DFT results

nickel monosilicide in Pnma, no. 62, pair of oxygen atoms substituting for nickel in off-center positions, MnP type structure, 96-site supercell, 4.72 Å apart, on lattice sites 2.69 Å apart, sharing no host neighbours, each O beside 3 Si by RPBE on rescaled r2SCAN geometries (remark: not checked against measurements; may include binding to the vacancy beside O) -> binding energy Eb (positive values indicate an attractive interaction) -0.053 eV
ruthenium aluminide in Pm-3m, no. 221, interstitial-interstitial C–N complex, CsCl type structure, 108-site supercell, 3.61 Å apart, sharing 1 host neighbour, C beside 2 Al and 4 Ru, N beside 2 Al and 4 Ru by r2SCAN (remark: not checked against measurements) -> binding energy Eb (positive values indicate an attractive interaction) -0.061 eV
molybdenum in Im-3m, no. 229, Ru_Mo + H_i defect complex, supercell size: 108 sites by RPBE on rescaled r2SCAN geometries (remark: not checked against measurements) -> Eb of the most stable configuration found (Eb > 0 for attraction) 0.113 eV
Cu in Fm-3m, Co-B pair (Co on Cu's site and interstitial B), 108-site supercell by PBEsol on rescaled r2SCAN geometries (remark: not checked against measurements; the lone B has another site of nearly the same energy; the functionals find different magnetic states) -> Eb of the most stable configuration found (Eb > 0 for attraction) 0.769 eV
ruthenium metal in P63/mmc, no. 194, Mo_Ru + O_i defect complex, 96-site supercell, pair distance 1.92 Å, no shared host neighbors, O coordinated to 3 Ru by r2SCAN (remark: not checked against measurements) -> binding energy Eb (positive values indicate an attractive interaction) 0.496 eV
one C atom on free-standing graphene with a divacancy whose 4 rim atoms are replaced by N and O in turn by rev-vdW-DF2 on r2SCAN+rVV10 geometries (remark: barely checked against measurements; a lower state that displaces an atom of the sheet isn't counted) -> atomic binding energy at the strongest binding site (free-atom reference, exothermic positive) 3.21 eV, deepest-site energy referenced to an adatom on the defect-free sheet -1.87 eV
iridium in Fm-3m, no. 225, Mn_Ir + C_i defect complex, supercell size: 108 sites by RPBE on rescaled r2SCAN geometries (remark: not checked against measurements; the functionals find different magnetic states) -> Eb of the most stable configuration found (Eb > 0 for attraction) 0.301 eV
lone Pb atom on a free-standing 1H-MoS2 sheet, one layer thick, with Re substituting for one Mo by RPBE on r2SCAN+rVV10 geometries (remark: the same calculation in r2SCAN+rVV10 missed its lab check) -> E_sheet + E_free atom − E_sheet+atom at the most stable site 0.62 eV, transition-state energy for penetration relative to the free atom 6.20 eV, energy of the lowest-energy site referenced to the adatom on the pristine sheet -0.02 eV, energy difference between the penetration transition state and an adatom on the pristine sheet, positive if the transition state is higher 6.79 eV
isolated hydrogen atom on freestanding graphene with a one-ring, six-atom nanopore whose 6 rim carbons are replaced by oxygen by rev-vdW-DF2 on r2SCAN+rVV10 geometries (remark: barely checked against measurements) -> atomic binding energy at the strongest binding site (free-atom reference, exothermic positive) 1.59 eV, formation energy at the deepest site with ½ H2 as reference 0.83 eV, deepest-site energy referenced to an adatom on the defect-free sheet -0.64 eV
cobalt in Fm-3m, no. 225, Ru_Co + O_i defect complex, 108-site supercell, pair separation 2.03 Å, 4 common host neighbors, O coordinated by 5 Co by PBEsol on rescaled r2SCAN geometries (remark: not checked against measurements) -> binding energy Eb (positive values indicate an attractive interaction) -0.111 eV
free-standing graphene with a divacancy and a single N atom by HSE06-D3(BJ) on r2SCAN+rVV10 geometries (remark: barely checked against measurements) -> atomic binding energy at the strongest binding site (free-atom reference, exothermic positive) 7.41 eV, formation energy at the deepest site with ½ N2 as reference -2.54 eV, deepest-site energy referenced to an adatom on the defect-free sheet -7.00 eV
aluminum in Fm-3m, no. 225, W_Al + N_i defect complex, supercell size: 108 sites by PBEsol on rescaled r2SCAN geometries (remark: not checked against measurements; the interaction reaches far, so further shells and periodic images may matter; may not be converged with the k-mesh) -> Eb of the most stable configuration found (Eb > 0 for attraction) 0.106 eV